Calculated properties

Formula  Space group  Case  Functional  Result
indium(III) phosphate  I41/amd  -  SevenNet-0+D3(BJ) (machine-learned potential)  lowest optical phonon frequency at Γ (imaginary shown as negative) 102.8 cm⁻¹
Cd4MgS2Se3  R3m  [0001] axis strained uniaxially by -1.5%  GGA-PBEsol  volume per atom 26.1 Å^3/atom
Mn2CoSn  F-43m  +1% biaxial strain in the (111) plane  PBEsol+DMFT  long-time d-shell moment in the paramagnet (maximum over sites) 3.590 μB; largest instantaneous d-shell magnetic moment 3.733 μB
RuV2Ti  F-43m  under 9 GPa  PBEsol+DMFT  long-time d-shell moment in the paramagnet (maximum over sites) 0.555 μB; largest instantaneous d-shell magnetic moment 1.985 μB; quasiparticle mass renormalization 1.370
Zr3SSe5  P3m1  -  r2SCAN+D3(BJ)  lowest optical phonon frequency at Γ (imaginary shown as negative) 21.33 cm⁻¹
AgYSr2F8  I4/mmm  -  PET-MAD-S 1.6+D3(BJ) (machine-learned potential)  polycrystalline shear modulus in the Voigt-Reuss-Hill approximation 35.53 GPa; Hill-averaged Young's modulus 92.95 GPa; second-order elastic constant C11 123.2 GPa; second-order elastic constant C12 59.46 GPa; second-order elastic constant C13 52.95 GPa; second-order elastic constant C33 151.0 GPa
AlZnCu4  C2/m  -  LDA  density of electronic states g(E) within roughly 0.2 eV on either side of the Fermi level 0.269 states/eV per atom
TaVSi2As2  P4mm  -  r2SCAN+SOC  E_form -0.50 eV/atom